DFT results

Formula; Functional; Schottky barrier Φn [eV]
silver(111) on a gallium oxide (100) (β-gallia structure) substrate; r²SCAN+rVV10 with HSE06 band edges; 0.49